DFT results

- Ni3Sn-type Ti3In, Sn substituting for In, 1 out of 6: r2SCAN meta-GGA substitution energy -0.6 eV
- orthorhombic Y2PdCuAl4 (Amm2, No. 38), Au substituting for Cu, 1 out of 4: TM (remark: doubtful: it includes the strain energy of another functional's geometry) substitution energy -0.8 eV